DFT results

crystal & space group & system & functional & theoretical band gap [eV] \\
\hline
AgCa$_2$LiF$_6$ & R3, no. 146 & - & DFT-HSE06 & 5.24 \\
Ti4MoWC4 & Pm & +1.5% biaxial strain in the (001) plane & optB86b-vdW & 0.00 \\
ZnAgCl$_3$ & Cmc2$_1$, no. 36 & - & DFT (LDA) & 1.97 \\
MoSi$_5$C$_6$ & P3m1, no. 156 & - & DFT-PBEsol & 0.00 \\